crystal & space group & functional & remark & ΔE_f [eV atom⁻¹] \\
\hline
titanium niobium nitride (Ti3Nb2N5) & R-3m & GGA-PBEsol & - & -1.66 \\
gadolinium rhenium silicide (GdRe4Si2) & P42/mnm & PBE+U & - & -0.44 \\
strontium titanium tin oxide (Sr2TiSnO6) & P4/mmm & GGA-PBE & - & -2.62 \\
Au2CuInSn4 & Pmn21 & PET-MAD-S 1.6 (machine-learned potential) & - & -0.01 \\
Hg3Zn3OTe5 & P3m1 & MACE-MPA-0+D3(BJ) (machine-learned potential) & - & -0.18 \\
scandium yttrium aluminum oxide (ScYAl2O6) & I-42m & LAK & doubtful: it includes the strain energy of another functional's geometry & -3.49 \\
Ag3Cu2AuSn2 intermetallic & R3m & MACE-MPA-0 (machine-learned potential) & - & 0.06 \\
barium lead tungsten oxide (Ba2PbWO6) & I4/m & GGA-PBEsol & - & -2.37 \\
LuTaO4 (lutetium tantalate) & Cmmm & GGA-PBEsol & - & -3.21 \\
Na4BaS2Br2 & P4/mmm & GGA-PBEsol & - & -1.41 \\
Co3Cu4Ti intermetallic & P3m1 & SevenNet-0 (machine-learned potential) & - & 0.07 \\
titanium niobium vanadium nitride (Ti2Nb2VN5) & I4mm & PET-OMat-S (machine-learned potential) & - & -1.27 \\